Compound; Space group; System; Functional; Result
tetragonal Hf3Si2N3; I4/mmm, no. 139; -; PBEsol; net spin moment 0.0 μ_B/atom
hexagonal KNi2In9; P6/mmm, no. 191; (30-31)-oriented surface, spin-restricted; r2SCAN; surface energy γ 0.6 J m⁻²
trigonal MgCd2As2; P-3m1, no. 164; temperature: 300; Boltzmann equation in r2SCAN+rVV10; mean phonon Γ/ω at 300 K (r2SCAN BTE) 9.30 %
monoclinic KTlIn2TeSe3; C2/c, no. 15; -; HSE06; theoretical electronic band gap 2.4 eV
rhombohedral GeSiTe3; R-3, no. 148; -; r2SCAN+rVV10; "ρ_calc 4.83 g cm⁻³; energy relative to the most stable decomposition products 22 meV atom⁻¹; energy of cohesion 3.33 eV/atom"
rhombohedral CH3NH3Na2InSi(BF4)2F6; R3m, no. 160; -; r2SCAN+rVV10; enthalpy of formation -2.3 eV/atom
RbMgAsO4; P21/m; -; HSE06; net spin moment 0.0 μ_B/atom
Pr2HfAs2F4; P-3m1; -; r2SCAN; average volume per atom 17 Å³/atom